When PbZr2SnSe6 (space group R-3) is calculated with DFT (r2SCAN), the average volume per atom is 30.7 A^3/atom.

We ran G0W0@r²SCAN on B2P2O7F2 (space group C2) and found that its calculated lowest direct G₀W₀ quasiparticle gap including SOC is 11.69 eV and its calculated energy of the minimum direct gap above E_g in G₀W₀ with SO coupling is 0.23 eV.

When Y2Ir3Ge5 (space group Ibam) is calculated with DFT (r2SCAN), the average volume per atom is 17.9 A^3/atom.

When TiV2Mo6 (space group P-31m) (spin-orbit: if heavy) is calculated with DFT (r2SCAN), the electrical resistivity of a square nanowire 8 nm wide at room temperature (r2SCAN, with any SOC correction) is 13.2 micro-ohm cm.

When SrCdOS (space group P6_3mc) is calculated with DFT (r2SCAN), the calculated bandgap energy is 2.40 eV.

We ran DD-r²SCANH with spin-orbit coupling on InAl2Sb3 (space group Imm2) and found that its calculated bandgap energy is 1.48 eV.

We ran hybrid DFT (HSE06) on ZrSnO4 (space group Cmmm) (temperature: 300) and found that its lattice thermal conductivity along the c axis at room temperature (BTE, HSE06) is 41.21 W m-1 K-1.

When the (110) surface plane of rock-salt SnAs is calculated with DFT (r2SCAN), the surface formation energy is 0.51 J/m².